Simulation summary

La₂ZnRhO₆ (R3̄)
functional: r2SCAN
interband imaginary permittivity ε″ at 3 eV: 1.8
interband imaginary permittivity ε″ at 5 eV: 4.4

TlSrMoF₆ (P3̄1c)
functional: r2SCAN+U
electron band mass: 0.81 m_e